Computed values

Task: estimate the DD-PBE0 on HSE06 geometries result for C replacing O (C_O) in bixbyite diindium trioxide in Ia-3 (charge +3, spin 1/2, about C1 symmetry, nucleus: In with 5 O at 2.09 to 2.18 Å, 4.19 Å from the atom with the most spin) (remark: this charge is never the stable one; the isotropic part lacks core polarization).
Answer: isotropic hyperfine coupling constant a_iso for ¹¹⁵In 57.7 MHz and ¹¹⁵In anisotropic HF coupling A_aniso (A∥ = A_iso + 2A_aniso) 2.04 MHz

Q: What does r2SCAN on HSE06 geometries give for W on Ga's site in InGaZnO4 in P2/m (Ga and Zn ordered in rows, charge +2, spin 1/2, about Cs symmetry, nucleus: In with 6 O at 2.12 to 2.29 Å, 3.69 Å from the atom with the most spin, mean of 2 alike) (remark: sensitive to the k-mesh; the isotropic part lacks core polarization)?
A: The isotropic hyperfine coupling constant a_iso for ¹¹⁵In is 63.5 MHz and the ¹¹⁵In anisotropic HF coupling A_aniso (A∥ = A_iso + 2A_aniso) is 1.66 MHz.

Task: estimate the HSE06 result for In on P's site in zinc-blende InP in F-43m (charge +3, spin 1/2, about Cs symmetry, nucleus: In with 3 P at 2.49 to 2.56 Å and 1 In at 2.87 Å, 2.87 Å from the atom with the most spin, mean of 2 alike) (remark: this charge is never the stable one; the isotropic part lacks core polarization).
Answer: isotropic hyperfine coupling constant a_iso for ¹¹⁵In 168 MHz and ¹¹⁵In anisotropic HF coupling A_aniso (A∥ = A_iso + 2A_aniso) 68.8 MHz